Computed values

When ZnInHfN3 in P63mc is calculated with r²SCAN, the formation energy from the elements is -0.6 eV/atom.